First-principles data

At the optB88-vdW//rev-vdW-DF2 level, the reaction Ru(CH2CHCHCH2)(PhEt)* → Ru(CH2CHCHCH)(PhEt)* + H* on Ru(10-15) (PhEt: ethylbenzene) (remark: this method puts whole depositions too far uphill) shows a Δ_rE for separately adsorbed species of -1.45 eV.

According to RPBE//rev-vdW-DF2, Si(CH3)3(OC(CH3)(CHC(CH3)(O)))* → Si(CH3)2(OC(CH3)(CHC(CH3)(O)))* + CH3* on the Mo(110) surface (remark: not checked against measurements) has a Δ_rE for separately adsorbed species of -0.48 eV.